DFT results

We ran r2SCAN on a (10-1) slab of NaO2Ru (#12) and found that its E_surf is 1.05 J/m^2.
We ran HSE06 on K7Mg7H8F13 (P-4m2) (carriers: holes) and found that its HSE06 hole effective mass along the lightest direction is 0.81 m₀, its assured valence-band density of states effective mass at the HSE06 level is 1.14 m₀, its HSE06 hole complexity factor is 0.9, its assured hole Fermi surface complexity factor (HSE06) is 0.9 and its smallest HSE06 direct gap between the top two valence bands near the band edge is 1.66 eV.